Calculated properties

Q: What does r²SCAN on r²SCAN+rVV10 geometries give for a Cl atom (bonded to Zr, and to 2 Hf of the surface) of intact adsorbed ZrCl4 on clean (001)-oriented monoclinic HfO2 surface (at a coverage of 0.95/nm²) (remark: the surface is metastable, as it has a lower form; partly dissociated, with a bond stretched by over 18%; a bond of the surface opens)?
A: The ground-state Bader charge of Cl is -0.70 e, the Bader charge on Cl in the core-hole state, including the charge of the hole is 0.00 e and the Bader electrons gained by the adsorbate upon core-hole creation (overestimates the charge transfer) is 0.20.

Task: estimate the HISS result for a V_O–N complex near the o-Hf0.5Zr0.5O2(100)/a-SiO2 interface (at a depth of 0.7 Å in orthorhombic Hf0.5Zr0.5O2, measured from interface 1) (remark: one site in one model; a lower state of another sort isn't counted; includes a wider rearrangement of the stack; not checked against measurements).
Answer: E_b(N) at constant q = +2 (vs. free N atom, E_b > 0 means bound) 1.81 eV and binding energy (positive if bound) relative to a free N atom (Fermi level at mid-gap of orthorhombic Hf0.5Zr0.5O2) 2.03 eV

Task: estimate the RPBE result for a 3-atom Nb cluster on Al(111) (lowest form found, unreacted with the surface) (remark: the same calculation in r2SCAN+rVV10 missed its lab check).
Answer: −E_form per atom of the adsorbed cluster, relative to isolated adatoms (positive = stable) 1.39 eV, energy per metal atom referenced to the bulk phase of the metal 1.40 eV and cluster binding energy per atom with respect to atoms in vacuum (> 0 if bound) 4.98 eV

Task: estimate the r2SCAN result for a Ga atom (bonded to 5 O; 3.56 Å from the defect) at an O vacancy (charge +2; the missing O was bonded to 2 Ga and 2 Zn; nearest metals Ga at 2.1 Å, Zn at 2.2 Å, Ga at 2.4 Å, Ga at 3.5 Å and Zn at 3.5 Å) in amorphous GaZnO_x (Ga/Zn = 2/1) (remark: such values missed their lab check; a learned potential made the glass; includes a lasting rearrangement of the glass).
Answer: ⁷¹Ga C_Q -5.0 MHz and EFG tensor asymmetry 0.30